DFT results

At the r2SCAN level, the (10$\bar{1}$2) Fe$_5$Si surface (P$\bar{3}$m1) shows a surface energy of 2.42 J m-2.